| Crystal | Case | Theory | Remark | lg(k/s⁻¹) at 200 °C | lg(k/s⁻¹) at 300 °C | lg(k/s⁻¹) at 400 °C |
|---|---|---|---|---|---|---|
| N outdiffusion at Mo(321) (stepped surface) | 1.8 N atoms/nm², from the lowest-energy site at a depth of 2.15–4.3 Å to the lowest-energy site within 2.15 Å below the surface | BEEF-vdW + harmonic transition-state theory on rescaled rev-vdW-DF2 geometries and vibrations | - | 3.8 | 5.4 | 6.5 |
| S diffusion into the Si-terminated (112) surface of tetragonal MoSi₂ | 1.2 sulfur atoms nm⁻², surface to subsurface (depth ≤ 2.15 Å), most stable site in each region | r²SCAN+rVV10 + harmonic transition-state theory on rescaled rev-vdW-DF2 geometries and vibrations | not checked against measurements; rough, as the saddle is mainly a motion of other atoms; the saddle leads to a state with a displaced host atom | -49.3 | -38.5 | -30.9 |